Calculated properties

formula  symmetry  system  theory  remark  binding energy (positive if they attract) (Fermi level at the host's own trapped hole's level) [eV]
monoclinic HfO2  #14  hydrogen–fluorine defect pair (H_i–F_i)  HSE06  F_i–H_i can rearrange into a lower defect; F_i(+1) can rearrange into a lower defect; F_i can rearrange into a lower defect  -0.05